Calculations on Li(NH3)2Cl (C2/c) with r2SCAN+rVV10 yield a formation enthalpy of -0.7 eV per atom.